{"formula": "I6O18Pr2", "sg": "P21/c", "xc": "r2SCAN shifted to the HSE06 gap", "refractive index at 589 nm (along b)": 2.00, "refractive index at 589 nm (at 5° from c)": 2.05, "refractive index at 589 nm (nearly perpendicular to the bc plane)": 2.11}
{"formula": "Se2Te", "sg": "C2", "xc": "r2SCAN+rVV10 shifted to the HSE06 gap", "refractive index at 589 nm (along b)": 4.09, "refractive index at 589 nm (at 17° from a)": 4.15, "refractive index at 589 nm (at 19° from c)": 5.28}
{"formula": "CrF5", "sg": "C2/c", "xc": "r2SCAN+U+rVV10 shifted to the HSE06 gap", "refractive index at 589 nm (at 42° from c)": 1.81, "refractive index at 589 nm (along b)": 2.09, "refractive index at 589 nm (at 22° from a)": 2.13}
{"formula": "K2MgSe4Si", "sg": "I-42m", "xc": "r2SCAN+rVV10 shifted to the HSE06 gap", "refractive index at 589 nm (across c)": 2.21, "refractive index at 589 nm (along c)": 2.33}